Simulation summary

monoclinic ordered AlP0.625As0.375 (Pm); DFT-LDA (remark: doubtful: it includes the strain energy of another functional's geometry); E_rel (reference: Amm2 ordering, 38% unlike pairs): -0.355 meV/atom